Computed values

Within DFT (r2SCAN), a neutral H interstitial in UBC [Cmcm] (24-atom cell) is found to have a maximum host-atom displacement Δr_max of 0.055 Å.
the Cu-Ga-Al compound CuGaAl [#129] was studied in PET-OMat-S (machine-learned potential), where its lowest optical phonon frequency at Γ (imaginary shown as negative) equals 104.0 cm-1.
The neutral point defect In(Al) (next to 4 Sb) in Al1 In2 P1 Sb2 [#156] (48-atom cell) was studied in HISS, where its computed largest spacing between adjacent energy levels near the Fermi level equals 0.306 eV and its computed electronic gap between occupied and empty levels equals 0.306 eV.
Within hybrid DFT (HSE06), the neutral point defect C(i) in magnesium zirconium carbide (MgZr3C2) [#194] (36-atom cell) is found to have a density of electronic states g(E) within roughly 0.4 eV on either side of the Fermi level of 0.376 states/eV per atom.
The point defect As(Te) (site 5 of 5) in magnesium cadmium telluride (MgCd4Te5) [#160] (1 in 20) was studied in DFT (r2SCAN), where its computed largest spacing between adjacent energy levels near the Fermi level equals 1.300 eV and its computed electronic gap between occupied and empty levels equals 0.000 eV.
Within DFT (r2SCAN), the (100) surface of beryllium silver tin sulfide (BeAg2SnS4) [#121] (5.2 Å film) is found to have a computed bandgap of 0.97 eV.
Within DFT-PBEsol, the point defect Ni(Ir) (site 2 of 3) in Cr-Ir compound CrIr5 [#123] (1 in 45) is found to have a ΔE_sub of 0.00 eV.
Within PBEsol+SOC, the (100) surface of gadolinium chromium silicide (GdCr2Si2) [#139] (3.8 Å film) (remark: doubtful) is found to have a net spin moment of 1.50 μ_B/atom.